DFT results

When an O atom (bonded to 2 In, 1 Ga and 1 Zn at 1.87 to 2.39 Å) in amorphous InGaZnO4 of low density (5.24 g/cm³) (defect-free, quenched sample 6) is calculated with HSE06 on r2SCAN geometries (remark: such values missed their lab check; a learned potential made the glass), the quadrupole coupling C_Q of ¹⁷O is -3.83 MHz.